Computed values

crystal  space group  method  remark  result
hexagonal tungsten molybdenum sulfide WMo2S6  P-6m2  GFN1-xTB (tight binding)  doubtful: it relaxed to a cell whose proportions differ from the given one's by over 8%  theoretical smallest direct gap 1.000 eV
cubic lithium zirconium rhodium germanide LiZrRhGe  F-43m  PBEsol  -  theoretical band gap Eg 1.60 eV